* O4 Sr2 V1 (P21/c): r2SCAN+U average Bader volume of Sr 16.8 Å³, average Bader volume of V 8.5 Å³, average Bader volume of O 16.0 Å³
* Au7 Ga2 Zn2 (Imm2): DFT (r2SCAN) formation enthalpy -0.12 eV/atom
* Nb4 Sc1 Ta1 (P-1): DFT (r2SCAN) bare Drude plasma energy 4.89 eV, lowest principal unscreened plasma frequency 3.93 eV, energy of the lowest plasmon mode 19.71 eV, Q_LSP (−ε′/ε″) at 633 nm 0.56, total solar absorptance of an opaque surface 33 %, light transmittance τv of a 10 nm layer 24 %
* Li2 Mn1 Se4 V1 (P2/m): hybrid DFT (HSE06) calculated bandgap Eg for a single spin orientation 2.00 eV